DFT results

Crystal; System; Functional; Remark; Infrared intensity (per cell, field normal to the surface) [km/mol]
amorphous SiO2 with 4.1 OH per nm²; "band of the bend of CH bonded to two C and Hf (mixed with the C-C stretch of CH bonded to two C and Hf; the 3rd highest in wavenumber of 6 such; 2 modes per cell) at the reacting site before the step O-H* + (O)2Hf(C5H5)(NMe2)* → (O)3Hf(C5H5)* + HNMe2 (earlier: HfCp(NMe2)3 binds at O-H and loses NMe2 as HNMe2, then the grafted group loses NMe2 as HNMe2 to another O-H), 1.5 nm² cell"; rev-vdW-DF2; "not checked against measurements; one small patch, and a learned potential made the glass"; 0.0